{"formula": "Na₂BSO₄F₃", "sg": "P1̄", "xc": "r2SCAN meta-GGA", "electron effective mass at 2° from c* [m₀]": 0.58, "conduction-band effective mass at 17° from [110] [m₀]": 0.59, "conduction-band effective mass at 17° from [11̄0] [m₀]": 0.60}
{"formula": "LaCe(AsO₄)₂", "sg": "I4̄m2", "xc": "r2SCAN+U", "volume magnetization μ_0M [T]": 0.065}
{"formula": "ZrPtGe", "sg": "Pnma", "xc": "r2SCAN meta-GGA", "mean atoms-in-molecules (AIM) basin volume for Zr [Å^3]": 13.9, "mean atoms-in-molecules (AIM) basin volume for Pt [Å^3]": 21.0, "mean atoms-in-molecules (AIM) basin volume for Ge [Å^3]": 16.4}
{"formula": "La₅NS₄", "sg": "R3̄m", "xc": "r2SCAN meta-GGA", "modulus of rigidity [GPa]": 44.7, "Young's modulus [GPa]": 115, "Poisson's ratio ν": 0.29, "density [g/cm3]": 5.80, "inverse volume compressibility [GPa]": 91.0, "universal anisotropy factor A_U": 1.2}
{"formula": "CaAl₄S₇", "sg": "Pmn2₁", "xc": "HSE06 hybrid DFT", "theoretical smallest direct gap [eV]": 4.53, "theoretical band gap in the presence of spin-orbit coupling [eV]": 4.51}
{"formula": "K₂CuP", "sg": "Cmcm", "xc": "r2SCAN+rVV10", "E_form [eV atom⁻¹]": -0.43}
{"formula": "Sc₃Ga₃Si", "sg": "Imm2", "xc": "r2SCAN meta-GGA", "theoretical energy gap [eV]": 0.00}
{"formula": "MgHg3Te4", "sg": "I-42m", "xc": "r2SCAN+rVV10 shifted to the HSE06 gap", "RI at 589 nm (polarization ⊥ c)": 3.56, "n (E ∥ c, λ = 589 nm)": 3.52}
{"formula": "HAsO₃", "sg": "P2₁/c", "xc": "r2SCAN+rVV10 shifted to the HSE06 gap", "index of refraction at 10° to the a-axis for a wavelength of 589 nm": 1.65, "refractive index n along [010] at λ = 589 nm": 1.69, "589 nm index of refraction with vibration direction nearly normal to (001)": 1.74}
{"formula": "Y₅NS₄", "sg": "I4/mmm", "xc": "r2SCAN meta-GGA", "Y-4d N(E_F) per eV per Y atom": 0.55, "N-2p N(E_F) per eV per N atom": 0.059, "S-3p N(E_F) per eV per S atom": 0.070}
{"formula": "BaAu2Zn9", "sg": "I41/amd", "xc": "r2SCAN meta-GGA", "5p-projected electron count per Ba site in the occupied bands": 6.0, "band center ε_5p − E_F of occupied Ba states [eV]": -13.42, "5d-projected electron count per Au site in the occupied bands": 9.8, "band center ε_5d − E_F of occupied Au states [eV]": -5.18, "3d-projected electron count per Zn site in the occupied bands": 10, "band center ε_3d − E_F of occupied Zn states [eV]": -7.50}
{"formula": "VPdPt₆", "sg": "P4/mmm", "xc": "r2SCAN meta-GGA", "N(E_F) including spin-orbit coupling [per eV per atom]": 1.14}
{"formula": "Sr₂La₂MgMnO₈", "sg": "C2/m", "xc": "r2SCAN+U", "5d-projected electron count per La site in the occupied bands": 1.2, "centroid of the occupied La 5d PDOS (E_VBM = 0) [eV]": -2.18, "4f-projected electron count per La site in the occupied bands": 0.2, "centroid of the occupied La 4f PDOS (E_VBM = 0) [eV]": -1.39, "3d-projected electron count per Mn site in the occupied bands": 4.8, "centroid of the occupied Mn 3d PDOS (E_VBM = 0) [eV]": -4.16}
{"formula": "InAlSe₃", "sg": "P6₁", "xc": "r2SCAN+rVV10", "electron eff. mass (ab plane) [m₀]": 0.58, "electron effective mass along c [m₀]": 0.76}
{"formula": "Mn₃SiN", "sg": "Cmcm", "xc": "r2SCAN meta-GGA", "V_zz at the Si nucleus [×10²¹ V/m²]": 3.26, "Si-site field-gradient asymmetry parameter": 0.02, "V_zz at the N nucleus [×10²¹ V/m²]": 0.56, "N-site field-gradient asymmetry parameter": 0.93, "modulus of the nitrogen nuclear quadrupole coupling e²Qq/h [MHz]": 0.279, "highest NQR transition frequency for N [MHz]": 0.274}
{"formula": "Y₂Ni₄Ge₃Si", "sg": "P4̄m2", "xc": "r2SCAN meta-GGA", "V_zz at the Y nucleus [×10²¹ V/m²]": 2.12, "Y-site field-gradient asymmetry parameter": 0.29, "V_zz at the Si nucleus [×10²¹ V/m²]": -3.23, "Si-site field-gradient asymmetry parameter": 0.00}